Computed values

Q: What does DFT (r2SCAN) give for the (0001) facet of Li4Sn3Se8 (R-3m) (remark: may be polar)?
A: The specific surface energy is 0.3 J/m2.

Q: What does r2SCAN+rVV10 give for the (001) facet of YIn15Sb16 (Cm)?
A: The specific surface energy is 0.5 J/m2.

Q: What does DFT (r2SCAN) give for the (110) facet of AlTi2O5 (Cmcm)?
A: The specific surface energy is 0.9 J/m2.

Q: What does DFT (r2SCAN) give for the (100) facet of Zr3BiN (Pm-3m)?
A: The specific surface energy is 0.8 J/m2.